Q: What does HSE12s give for neutral copper on the platinum site in Pt2CuIn (I4/mmm) (calculated in a cell of 32 atoms)?
A: The density of states N(E) averaged over approximately EF ± 0.4 eV is 0.218 states/eV per atom.

Task: estimate the hybrid DFT (HSE06) result for tin-site gallium in Pb8Sn2S5Se5 (P-1) (on 1 of 4 sublattice sites).
Answer: calculated electronic gap between occupied and empty levels 0.000 eV

Task: estimate the SevenNet-l3i5 (machine-learned potential) result for WNi2Cu (P4/mmm).
Answer: cell volume per atom 12.4 Å³/atom

Task: estimate the hybrid DFT (HSE06) result for phosphorus-site sulfur in Sr2PAt (R-3m) (on 1 of 7 sublattice sites) (remark: doubtful: it includes the strain energy of another functional's geometry).
Answer: substitutional energy -0.79 eV

Q: What does DFT-PBEsol give for TaMo3 (P4/nmm)?
A: The density of states N(E) averaged over approximately EF ± 0.4 eV is 0.484 states/eV per atom.

Task: estimate the hybrid DFT (HSE06) result for a neutral N-on-C antisite (next to 6 Ta) in Ta4WC2N3 (P3m1) (40-atom cell).
Answer: density of states N(E) averaged over approximately EF ± 0.4 eV 0.205 states/eV per atom

Q: What does PET-OMat-S (machine-learned potential) give for a (11-20) slab of Ba2AgCu (R3m) (film thickness 6.9 Å)?
A: The E_surf is 0.38 J/m².

Q: What does DFT (r2SCAN) give for Zn3Al4Ga (R-3m) (remark: doubtful)?
A: The G_VRH is 24.47 GPa, the C33 is 112.5 GPa, the C44 is 39.50 GPa, the νH is 0.369, the longitudinal sound speed in the polycrystalline material is 4.854 km/s and the vt (polycrystal) is 2.215 km/s.

Task: estimate the DFT (r2SCAN) result for barium-site lead in BaCaCuO3 (P-1) (on 1 of 6 sublattice sites).
Answer: cell length a 3.906 angstrom, lattice parameter b 6.735 angstrom, unit cell dimension c 7.172 angstrom, mean distance between the dopant and its 7 nearest neighbours 2.735 angstrom and per-atom volume change ΔV/V0 -0.408 %

Task: estimate the MACE-MPA-0 (machine-learned potential) result for alpha-quartz GeO2 (P3_221).
Answer: bulk modulus B 41 GPa
Measurements on it find a bulk modulus of 39.1 GPa (α-quartz).

Q: What does HSE03 give for a (110) slab of Ca4O3F2 (C2/m) (film thickness 12.6 Å)?
A: The CBM depth below vacuum is 1.43 eV.

Task: estimate the r2SCAN+SOC result for a neutral Pt interstitial in Pt2NiCuAl6 (P3m1) (30-atom cell).
Answer: density of states N(E) averaged over approximately EF ± 0.4 eV 0.203 states/eV per atom